{"compound": "AlN (aluminum nitride)", "system": "point defect Ti_Al, charge 0, spin 1/2, about Cs symmetry, nucleus: Al with 4 N at 1.88 to 1.90 Å, 3.16 Å from the atom with the most spin, mean of 2 alike", "method": "HSE06", "remark": "the isotropic part lacks core polarization", "smallest-magnitude principal value of the ²⁷Al hyperfine tensor [MHz]": 7.18, "intermediate-magnitude principal value of the ²⁷Al hyperfine tensor [MHz]": 8.19, "largest-magnitude principal component of A(²⁷Al) [MHz]": 10.4}
{"compound": "clean (100) surface of TiN", "system": "one impact of a neutral 50 eV Ar atom, incident at 75° from the normal, on a line that passes 1.24 Å from N at the top and 1.97 Å from Ti 0.2 Å below the top, slab at 0 K", "method": "r2SCAN molecular dynamics", "remark": "one trajectory, not a mean", "max. Ar depth relative to the highest host atom (positive below, negative above) [Å]": -1.74, "nearest approach of the impinging particle to any nitrogen atom [Å]": 1.91, "nearest approach of the impinging particle to any titanium atom [Å]": 2.35, "peak recoil kinetic energy of any single Ti atom in the slab [eV]": 0.80, "peak recoil kinetic energy of any single N atom in the slab [eV]": 2.16}
{"compound": "MoOF4 adsorbed on Mo(110) precovered with 14.3 Zn per nm²", "system": "1.12 nm² cell", "method": "rev-vdW-DF2", "net Bader charge of the adsorbate [e]": -0.95, "ΔΦ (after minus before adsorption) [eV]": 0.34, "highest adsorbate normal-mode frequency (harmonic approximation) [cm⁻¹]": 1041}
{"compound": "amorphous In-Ga-Zn oxide (In:Ga:Zn = 4:1:1)", "system": "In atom (neighbours O at 2.03, 2.08, 2.08 and 2.08 Å; nearest metal Zn at 3.02 Å; 2.51 Å from the defect) at an O vacancy with one H 4.0 Å away (charge 0; as H on metal; the missing O was bonded to 3 In and 1 Ga; the metals nearest to the vacant site are In at 1.8 Å, In at 1.9 Å, In at 2.5 Å, In at 3.3 Å and In at 3.4 Å)", "method": "LAK on r2SCAN geometries", "remark": "not checked against measurements; a learned potential made the glass; it may ionize in a larger cell; the isotropic part lacks core polarization; this form is never the stable one in HSE06", "¹¹⁵In isotropic hyperfine coupling constant [MHz]": 27.4, "principal value of A(¹¹⁵In) with the smallest magnitude [MHz]": 25.2, "¹¹⁵In A-tensor principal value (middle by absolute value) [MHz]": 27.3, "¹¹⁵In A-tensor principal value (largest by absolute value) [MHz]": 29.6}
{"compound": "rutile (titanium dioxide)", "system": "point defect Cr_Ti, charge +2, atom: O with 1 Cr at 1.69 Å and 2 Ti at 2.16 to 2.22 Å, 1.7 Å from the defect", "method": "r2SCAN ΔSCF", "remark": "such values missed their lab check; less sure, as charge may have moved towards the hole", "EB(O 1s) − EB(O 1s, perfect crystal) [eV]": 0.73, "screening contribution to the O 1s binding-energy shift with respect to the pristine crystal [eV]": -0.70}
{"compound": "amorphous InGaZnO4 cooled from the melt at 3 K/ps", "system": "Zn atom (bonded to 4 O; to 5 O without the defect; 3.60 Å from the defect) at an O vacancy (charge 0; the missing O was bonded to 2 In and 2 Zn; nearest metals In at 1.9 Å, In at 1.9 Å, Zn at 2.2 Å, Zn at 2.3 Å and Ga at 3.4 Å)", "method": "HSE06 on r2SCAN geometries", "remark": "such values missed their lab check; a learned potential made the glass", "QCC C_Q for Zn-67 [MHz]": 29.0}
{"compound": "the reaction H2* → 2 H* on Ir(111) precovered with 5.8 N per nm²", "system": "1.03 nm² cell", "method": "RPBE//rev-vdW-DF2", "remark": "the saddle is mainly another motion than the bond's breaking", "transition-state energy relative to the separately adsorbed products [eV]": 0.75, "transition-state level on the energy profile, with the gas-phase reactant as zero [eV]": 0.16}
{"compound": "Ta2N (ditantalum nitride)", "space_group": "P-3m1, #164", "system": "substrate-free layer, 0.44 nm thick, parallel to the (10-10) plane, atomic layers: 5, termination: Ta on both faces, as-cut spacing to next Ta layer: 0.89 Å, temperature: 300 K, transport direction: [1-210], projection: atomic spheres", "method": "r²SCAN", "fraction of the ballistic conductance carried by layer 1 from the top (Ta) [%]": 25.3, "fraction of the ballistic conductance carried by layer 2 from the top (Ta) [%]": 23.3, "fraction of the ballistic conductance carried by layer 3 from the top (N) [%]": 2.8}
{"compound": "amorphous In-Ga-Zn oxide (In:Ga:Zn = 2:1:3)", "system": "O atom (bonded to 2 In and 2 Zn at 1.95 to 2.25 Å), defect-free, quenched sample 4", "method": "r2SCAN with semicore states", "remark": "such values missed their lab check; a learned potential made the glass", "NQCC C_Q for ¹⁷O [MHz]": 1.57}
{"compound": "Si2N2O (disilicon dinitride oxide)", "system": "PKA on the Si sublattice, sinoite-type lattice with c < b < a, bonded to 3 N, 1 O, 200-atom cell at 0 K, recoil direction about 3° from [001] and 12° from a bond to a neighbour, its line 0.2 Å off the Si atom 4.8 Å ahead, one trajectory, recoil energy 22.6 eV", "method": "r²SCAN", "remark": "not checked against measurements", "stored energy of the relaxed damage [eV]": 8.76}
{"compound": "polar orthorhombic (Pca21) ZrO2 with Tb on 18.8% of the cation sites and compensating vacancies on 4.69% of the O sites", "system": "stress-free, one quasi-random Zr26Tb6O61 cell", "method": "HSE06", "remark": "not checked against measurements; the polar phase is strongly distorted; a more distorted form of the stress-free polar phase is lower", "average high-frequency dielectric constant ε∞": 4.49}
{"compound": "Ta/Pt(111) (single adatom, 3% biaxial compression)", "method": "transition-state theory on PBEsol with r2SCAN+rVV10's prefactor", "remark": "not checked against measurements", "rate constant k_hop(25 °C) per path, easiest direction [s⁻¹]": 9.8e+10}